Q: What does HSE06 (partly with r2SCAN force constants) + T-matrix give for In-site Fe in zinc blende InP (uncharged, 5 unpaired e⁻) (remark: not checked against measurements; leaves out scattering by the defect's spin or reorientation)?
A: The lowest resonance frequency in phonon scattering from the phase shifts, including broad resonances is 2.5 THz.

Q: What does r2SCAN-D4//ωB97X-D3(BJ) give for the reaction VCl4(g) + Si2H6(g) → V(SiH3)Cl3(g) + SiH3Cl(g) (remark: not checked against measurements)?
A: The enthalpy change from reactants to products at 298 K is 39.9 kJ mol⁻¹.

Task: estimate the RPBE on rescaled r2SCAN geometries result for an unsupported 1.24-nm-thick nanosheet with (100) faces, made of CoSi2 (Fm-3m) (9-atomic-layer slab, Si termination on both surfaces, ordered O overlayer adsorbed on the upper one at a coverage of 7.1 atoms/nm², 300 K, current ∥ [011]) (remark: not checked against measurements).
Answer: G_ball/W (ΔEF = -0.2 eV) 9.75 G₀/nm, G_ball/W (ΔEF = -0.1 eV) 9.38 G₀/nm, G_ball/W (ΔEF = +0.1 eV) 8.62 G₀/nm and G_ball/W (ΔEF = +0.2 eV) 8.38 G₀/nm

Task: estimate the ωB97M-V/SMD//B3LYP-D4 result for the first intermediate species in the mechanism by which HF2⁻ splits the Ti–O linkage of Ti(OH)3–OTi(OH)3 (a molecular cluster model of TiO2) in water (1 further explicit water, etchant at 1 mol/L, a path on which the metal first binds the new group; at this point: with the bond whole and a new group other than water on the metal).
Answer: Ti–O(leaving group) Wiberg bond index 0.96, central Ti atomic charge (IAO) 1.55 e, leaving-oxygen IAO charge -0.79 e and Wiberg bond order (WBO) of the new titanium–fluorine bond 0.75